First-principles data

[r2SCAN+rVV10] TiTe5 (Cmcm), (010) surface: surface formation energy = 0.15 J/m²
[DFT (r2SCAN)] dolomite-type BaSnB2O6, (01-12) slab: surface formation energy = 0.83 J/m²
[RPBE] rhombohedral La2PSe (No. 166), (10-14) slab: nitrogen adsorption energy calculated with the RPBE functional = 0.15 eV
[DFT (r2SCAN)] tetragonal Al11BiSr8O24Se2 (No. 81), (112) slab: surface formation energy = 1.06 J/m²
[PBEsol with the coupling to phonons] rhombohedral Ti2AsTe2 (No. 166): Sommerfeld coefficient = 7.01 mJ/(mol K²)
[DFT (r2SCAN)] Sc2InS4 (C2/m): rigidity modulus = 26 GPa, Young's modulus = 66 GPa
[r2SCAN+U] tetragonal chromium hafnium vanadium fluoride (Cr8Hf7VF48) (No. 139) (remark: the magnetic order is undecided): site magnetic moment (max.) = 3.13 μB, saturation magnetisation μ_0M_s = 0.03 T, spin polarization ratio at the Fermi energy (absolute value) = 18 %, energy change from FM to the most stable non-FM ordering = -5 meV per magnetic atom
[r2SCAN+rVV10] hawleyite (CdS): net magnetization = 0.00 μB/atom